Computed values

HSE06 hybrid DFT gives a S–C defect pair (S_O–C_O) in baddeleyite-type HfO₂ (remark: a level of C_O–S_O may be missing) a binding energy (C_O•• + S_O× -> (C_O–S_O)••, energy cost of separating the pair) of 1.89 eV, a binding energy (C_O• + S_O× -> (C_O–S_O)•, energy cost of separating the pair) of 2.04 eV, a binding energy (C_O× + S_O× -> (C_O–S_O)×, energy cost of separating the pair) of 2.08 eV and a binding energy (C_O′′ + S_O× -> (C_O–S_O)′′, energy cost of separating the pair) of 0.25 eV. HSE06 hybrid DFT gives a Si–La defect pair (Si_Al–La_Al) in α-Al₂O₃ a binding energy (La_Al•• + Si_Al• -> (La_Al–Si_Al)•••, energy cost of separating the pair) of -0.37 eV, a binding energy (La_Al• + Si_Al• -> (La_Al–Si_Al)••, energy cost of separating the pair) of -0.08 eV, a binding energy (La_Al× + Si_Al• -> (La_Al–Si_Al)•, energy cost of separating the pair) of 0.23 eV and a binding energy (La_Al× + Si_Al′ -> (La_Al–Si_Al)′, energy cost of separating the pair) of 0.50 eV. PBE0 gives a F–Nb defect pair (Fᵢ–Nb_Zr) in monoclinic ZrO₂ [P2₁/c] (remark: Nb_Zr–F_i(+2) can rearrange into a lower defect; Nb_Zr–F_i(+2) is lower with its parts further apart; Nb_Zr–F_i can rearrange into a lower defect; the host may rearrange around Nb_Zr–F_i(+2); F_i(+1) can rearrange into a lower defect; F_i can rearrange into a lower defect) a binding energy (Nb_Zr• + Fᵢ• -> (Nb_Zr–Fᵢ)••, energy cost of separating the pair) of -0.17 eV. r2SCAN meta-GGA predicts that a S–C defect pair (S_N–C_B) in c-BN (remark: C_B–S_N(0) can rearrange into a lower defect; C_B–S_N can rearrange into a lower defect) has a binding energy (C_B′ + S_N• -> (C_B–S_N)×, energy cost of separating the pair) of 1.56 eV. HSE06 hybrid DFT gives a N–Hf defect pair (N_O–Hf_Si) in alpha-quartz SiO₂ [P3₂21] (remark: the host may rearrange around Hf_Si–N_O(+4); Hf_Si–N_O(+4) may not be converged) a binding energy (Hf_Si× + N_O• + 3 h⁺ -> (Hf_Si–N_O)••••, energy cost of separating the pair) of 1.84 eV. r2SCAN meta-GGA predicts that S on O's site next to Sn on Ga's site in beta-Ga2O3 [C2/m] (remark: S_O–Sn_Ga(+5) may not be converged; S_O(+4) may not be converged; the host may rearrange around S_O(+4)) has a binding energy (S_O•••• + Sn_Ga• -> (S_O–Sn_Ga)•••••, energy cost of separating the pair) of -1.77 eV. HSE06 hybrid DFT predicts that a W–F defect pair (W_Hf–F_O) in ordered Hf₀.₅Zr₀.₅O₂ [Pc] (an ordered alloy) (remark: some electrons of F_O–W_Hf(-2) may be the host's own; some electrons of W_Hf(-3) may be the host's own) has a binding energy (F_O• + W_Hf′′′ -> (F_O–W_Hf)′′, energy cost of separating the pair) of 0.71 eV. r2SCAN meta-GGA predicts that a N–Mg defect pair (N_C–Mg_Si) in 4H-SiC [P6₃mc] has a binding energy (Mg_Si× + N_C• -> (Mg_Si–N_C)•, energy cost of separating the pair) of 1.16 eV, a binding energy (Mg_Si′ + N_C• -> (Mg_Si–N_C)×, energy cost of separating the pair) of 1.56 eV and a binding energy (Mg_Si′′ + N_C• -> (Mg_Si–N_C)′, energy cost of separating the pair) of 2.02 eV.